Simulation summary

MgSe (magnesium selenide) (space group Pmmn) was studied in DFT (PBEsol), where its Debye temperature from elastic wave velocities equals 209.2 K.

Within DFT (PBEsol), GaIn2N3 (space group Pm) is found to have a Debye temperature from elastic wave velocities of 425.9 K.

Rh3W (space group Pm-3m) was studied in DFT (PBEsol), where its Debye temperature from elastic wave velocities equals 477.2 K.

In2Sc2YN5 (space group R-3m) was studied in DFT (PBEsol), where its Debye temperature from elastic wave velocities equals 582.8 K.

Within DFT (PBEsol), TaRuFeZn (space group F-43m) is found to have a Debye temperature from elastic wave velocities of 383.5 K.

Within DFT (PBEsol), Ba2Sr2As2O (space group I4/mmm) is found to have a Debye temperature from elastic wave velocities of 261.4 K.

InGa4Al2As7 (space group R3m) was studied in DFT (PBEsol), where its Debye temperature from elastic wave velocities equals 324.6 K.

PdLaTe (space group P-6m2) was studied in HSE06 hybrid DFT, where its Debye temperature from elastic wave velocities equals 252.1 K.

CuAgGeS2Te (space group Cm) was studied in DFT (PBEsol), where its Debye temperature from elastic wave velocities equals 243.5 K.

Within DFT (PBEsol), LiK3Rb2O2Te (space group Pmm2) is found to have a Debye temperature from elastic wave velocities of 182.6 K.

Within DFT (PBEsol), ZnSr2AsSb (space group P21/m) is found to have a Debye temperature from elastic wave velocities of 200.8 K.

BaPbBO3Br (space group P3) was studied in SevenNet-0 (machine-learned potential), where its Debye temperature from elastic wave velocities equals 160.1 K.

Pb6S5Se (space group C2/m) was studied in DFT (PBEsol), where its Debye temperature from elastic wave velocities equals 226.4 K.

Within BEEF-vdW, Au4Rb6BrCl (space group I4/mmm) is found to have a Debye temperature from elastic wave velocities of 114.9 K.

ScCa2O3 (space group Immm) was studied in HSE06 hybrid DFT, where its Debye temperature from elastic wave velocities equals 709.5 K.

Ca3Na3P2Sb (space group P-62m) was studied in DFT (PBEsol), where its Debye temperature from elastic wave velocities equals 364.4 K.

GaPdBa (space group P-6m2) was studied in DFT (PBEsol), where its Debye temperature from elastic wave velocities equals 128.6 K.

Sc2Ni2Pb (space group Immm) was studied in DFT (PBEsol), where its Debye temperature from elastic wave velocities equals 231.4 K.

Al2GaN2P (space group Cm) was studied in PET-OMat-S (machine-learned potential), where its Debye temperature from elastic wave velocities equals 657.8 K.

GaZnSc2 (space group P4/mmm) was studied in SG4, where its Debye temperature from elastic wave velocities equals 387.8 K.

Within DFT (PBEsol), Ti2ZrTaN4 (space group Pmm2) is found to have a Debye temperature from elastic wave velocities of 648.9 K.

TaAu3SSe3 (space group R3m) was studied in DFT (PBEsol), where its Debye temperature from elastic wave velocities equals 168.5 K.

Within r2SCAN meta-GGA, RhIrW2 (space group P4/mmm) is found to have a Debye temperature from elastic wave velocities of 424.3 K.

Within DFT (PBEsol), Ir2CuZn (space group P4mm) is found to have a Debye temperature from elastic wave velocities of 352.3 K.

Within r2SCAN+D3(BJ), HfSnSe2Te2 (space group C2/m) (remark: doubtful: it relaxed to a cell whose proportions differ from the given one's by over 8%) is found to have a Debye temperature from elastic wave velocities of 149.0 K.

Within DFT (PBEsol), SnSi9 (space group Imm2) is found to have a Debye temperature from elastic wave velocities of 519.0 K.

Within r2SCAN meta-GGA, BiMg2CaAs (space group P3m1) is found to have a Debye temperature from elastic wave velocities of 287.3 K.

Ba2OPo (space group P4/nmm) was studied in DFT-LDA, where its Debye temperature from elastic wave velocities equals 174.7 K.

Within PET-MAD-S 1.6+D3(BJ) (machine-learned potential), Mg2Ca2PAsI2 (space group P2/m) is found to have a Debye temperature from elastic wave velocities of 284.6 K.

Within r2SCAN meta-GGA, Zn2Pb3Se2Te3 (space group Cm) is found to have a Debye temperature from elastic wave velocities of 136.1 K.

Within DFT (PBEsol), AuMoHf2 (space group P4/mmm) is found to have a Debye temperature from elastic wave velocities of 246.4 K.

InTi2Mo (space group P4/mmm) was studied in DFT (PBEsol), where its Debye temperature from elastic wave velocities equals 364.5 K.